DFT (r2SCAN) gives the cobalt platinum germanide Co₅Pt₃Ge₄ (Pm, No. 6) (remark: doubtful: the cell and its end members may not have kept one structure) an energy of mixing ΔE_mix (reference states: Co₂Ge and Pt₂Ge, both in space group Pnma) of -1.195 meV/atom.